At the optB88-vdW//r²SCAN+rVV10 level, the reaction HfCl4 → HfCl3* + Cl* at a full inhibitor layer of CF3C2H4SH (bound by CF3C2H4SH + OH* → C3H4SF3* + H2O; 3.3 per nm²) on amorphous HfO2 film surface with an areal OH density of 6.7/nm² (1.19 nm² cell) (remark: not checked against measurements; one patch of a glass that a learned potential made) shows a reaction energy to the adsorbed products, relative to the separated reactants of -0.60 eV.
At the transition-state theory on r²SCAN+rVV10 level, the reaction O-H* + CCTBA → O-Co2(CO)6(C6H10·H)* (CCTBA = dicobalt hexacarbonyl tert-butylacetylene) at a full inhibitor layer of (dimethylamino)trimethylsilane (bound by SiMe3(NMe2) + H* → SiC3H9* + C2H7N; 2.8 per nm²) on amorphous SiO2 film surface with an areal OH density of 4.1/nm² (1.45 nm² cell, gas at 10 Pa) (remark: not checked against measurements; a structure isn't fully relaxed; from a constrained structure, not a true saddle; one patch of a glass that a learned potential made; other bonds change too; the slab has a lower form; with estimated vibrations) shows a log10 of the frequency factor for reaction of the adsorbed molecule in s⁻¹ at 250 °C of 11.8 and a log10[k(250 °C)/s⁻¹] for the adsorbed precursor state reacting of -28.9.
At the transition-state theory on rev-vdW-DF2//r²SCAN+rVV10 level, the reaction AlH3(NMe3) → AlH3* + NMe3* (AlH3(NMe3) = trihydrido(trimethylamine)aluminium) on bare TiN(100) (1.16 nm² cell, gas at 10 Pa) (remark: this method missed its lab check on sticking probabilities; a lower path may exist; its electronic state is in doubt; the saddle may be that of another motion) shows an Arrhenius parameter Ea for the rate constant from the adsorbed state at 250 °C of 0.52 eV, a log10[k(250 °C)/s⁻¹] for the adsorbed precursor state reacting of 8.9, a log10 kr (reverse reaction, kr in s⁻¹) at 250 °C of 7.2 and a log10 of the site-normalized forward reaction rate in s⁻¹ at 250 °C, treating the reaction as irreversible of 4.4.
According to transition-state theory on optB88-vdW//r²SCAN+rVV10, the reaction Co(iPr-amd)2 → C16H33CoN4* + H* (by C-H scission; Co(iPr-amd)2 = bis(N,N'-diisopropylacetamidinato)cobalt) on bare Ru(0001) (1.57 nm² cell, gas at 10 Pa) (remark: r2SCAN+rVV10 missed its lab check on sticking probabilities; the adsorbed molecule has a nearly broken bond) has an Arrhenius parameter Ea for the rate constant from the adsorbed state at 250 °C of 0.42 eV and a log10[k(250 °C)/s⁻¹] for the adsorbed precursor state reacting of 9.0.